Calculated properties

DFT-PBEsol run on LaLiIn5 (space group P4/mmm, tetragonal) finished: lowest ω_opt(Γ) (< 0 if imaginary) = 57.32 1/cm
PET-OMat-S+D3(BJ) (machine-learned potential) run on In2AlSb3 (space group Imm2) finished: lowest ω_opt(Γ) (< 0 if imaginary) = 38.89 1/cm